Calculated properties

ferroelectric orthorhombic HfO₂, fluorine-strontium pair (F_O–Sr_Hf) | r2SCAN | pairing energy for F_O⁺ + Sr_Hf²⁻ ⇌ (F_O–Sr_Hf)⁻ (> 0 is attractive) 0.84 eV | pairing energy for F_O⁻ + Sr_Hf²⁻ ⇌ (F_O–Sr_Hf)³⁻ (> 0 is attractive) 0.39 eV